First-principles data

| crystal | space group | system | functional | remark | result |
|---|---|---|---|---|---|
| trigonal WSnS2Se2 | P3m1, trigonal | Mo replacing W, 1 in 4 | PET-OMAD-S (machine-learned potential) | doubtful: it includes the strain energy of another functional's geometry | substitution energy E_sub -0.32 eV |
| monoclinic Pb3Cd2Te5 | C2/m, monoclinic | - | PET-OMAD-S (machine-learned potential) | without LO-TO splitting | highest optical phonon frequency at Γ 112 1/cm |
| 1T-chromium ditelluride | P-3m1, trigonal | nanosheet, 1 layer | vdW-DF | - | electronic density of states near the Fermi level (within about 0.2 eV) 0.546 states/eV per atom; spin polarization near EF 61.80 %; max. atomic spin moment ms 2.721 μ_B |
| MgTa2O6 | P42/mnm | (001) surface, 13.8 Å film | GGA-PBEsol | - | ionisation energy 7.43 eV |
| rammelsbergite (nickel diarsenide) | Pnnm, orthorhombic | (100) face, 4.7 Å film | LDA | - | surface energy per unit area 1.75 J/m2 |
| demicheleite-(Br) (bismuth sulfobromide) | - | Te replacing Br, 12.5% Te | PBE+D3(BJ) | - | unit-cell parameter a 8.195 Å; length of lattice vector b 4.068 Å; cell length c 9.686 Å; ⟨d⟩ from the doped site to its 2 NNs 3.102 Å; lattice volume change on a per-atom basis 0.495 % |
| NiO (nickel oxide) | - | thin (001)-oriented layer, about 10 Å thick, with Cu for the outermost Ni | GGA-PBEsol | - | electronic density of states near the Fermi level (within about 0.2 eV) 0.646 states/eV per atom; spin polarization near EF -4.80 % |
| β-yttrium disilicate | C2/m, monoclinic | neutral interstitial Y, 33-atom cell, from the pure elements | AM05 | doubtful: it includes the strain energy of another functional's geometry | defect formation enthalpy ΔHf 3.65 eV |